Calculated properties

compound & case & functional & remark & result \\
\hline
zircon (ZrSiO₄) & (P_Si–Y_Zr) defect complex, in its lowest form at each charge & HSE & not checked against measurements & defect relaxation volume for q = 0 6.5 Å³; formation energy sensitivity to equibiaxial tensile strain in the (001) plane for the defect with charge 0, ∂E_form/∂ε -165 meV/%; strain coefficient of the formation energy for uniaxial stress along [100], tension positive, charge state q = 0 -79 meV/% \\
fluorinated (010) surface of β-Ga₂O₃, with terminal and bridging F at 2.9 and 8.7 nm⁻² respectively & etch step *GaF2 + *O + HF(g) + H2O(g) → *GaF2-F + *O-H + H2O(g) (HF splitting its H-F bond over GaF2 and O, with H2O as the proton's relay), at a site with one Ga that starts bonded to F at 1.75, F at 1.99, O at 1.87, O at 1.87 and O at 2.05 Å, 1.37 nm² cell & HSE06-D3(BJ)//r²SCAN+rVV10 & not checked against measurements; the product is barely a minimum; the surface is metastable, as it has a lower form & reaction energy from separated reactants to adsorbed products -1.08 eV; desorption energy E_des of the volatile product 0.70 eV \\
bare Si(001)-2×1 & band of the Si-H stretch of SiH bonded to Ge and two Si (one mode per cell) at the reacting site after the step Ge2H6(g) → Ge2H5* + H* (at the two atoms of one dimer (bare Si and bare Ge)), 2.4 nm² cell & r²SCAN+rVV10 & the product may have lower forms & harmonic frequency 2155 cm⁻¹; fundamental frequency in the Morse oscillator model 2075 cm⁻¹; harmonic wavenumber after deuteration (H → D) 1550 cm⁻¹ \\
amorphous ternary oxide containing gallium and zinc in a mole ratio of 1 to 1 & Ga atom (bonded to 4 O; 3.57 Å from the defect) at an O vacancy holding two H (charge +2; as one H on metal and a hydroxyl; the missing O was bonded to 2 Ga and 1 Zn; nearest metals Zn at 1.7 Å, Ga at 1.8 Å, Ga at 3.0 Å, Ga at 3.1 Å and Ga at 3.6 Å) & LAK on r²SCAN geometries & such values missed their lab check; a learned potential made the glass; includes a lasting rearrangement of the glass & ⁷¹Ga quadrupole coupling C_Q (eQV_zz/h) -18.5 MHz \\